Calculated properties

DFT-HSE06 predicts that Cs2 S6 Si1 Ti1 [P-1] has a calculated bandgap of 1.3 eV. r2SCAN+rVV10 predicts that BaZrF6 [P63/m] has a volumetric mass density of 3.92 g cm⁻³, a ΔE vs. competing phases of 122 meV/atom and a cohesive energy Ec of 5.79 eV/atom. DFT-r2SCAN gives Cr1 O6 Pb2 Ti1 [I4mm] a calculated minimum direct energy gap of 0.67 eV. PET-MAD, harmonic (on a structure that the potential relaxed and DFT didn't) predicts that wurtzite aluminum phosphide has a lowest zone-center optical phonon frequency (MLIP, imaginary shown as negative) of 113 1/cm, a highest Γ-point phonon frequency without LO-TO splitting (machine-learning potential) of 436 1/cm, a phonon ω_min over cell-doubling q (ML potential, < 0 if imaginary) of 90 1/cm, a largest imaginary phonon frequency from a machine-learning potential (given as negative, 0 if none) of 0 1/cm, a phonon ω_max (MLIP) of 493 1/cm and a mean phonon frequency ⟨ω⟩ (MLIP) of 306 1/cm. DFT-r2SCAN predicts that Mn1 O7 Pt1 Re1 [C2/m] has a maximum magnetic moment on an individual atom of 4.09 μ_B, a saturation magnetization of 0.00 T and a min(E_non-FM) − EFM of -10 meV per magnetic atom. DFT-r2SCAN predicts that B4 Re5 V3 [P1] has a net magnetic moment μ of 0.0 μB per atom. r2SCAN+U predicts that Cu1 Ni1 O2 [C2/m] has a volumetric mass density of 6.65 g cm⁻³. DFT-HSE06 gives kermesite (antimony oxysulfide) a calculated minimum direct energy gap of 1.96 eV.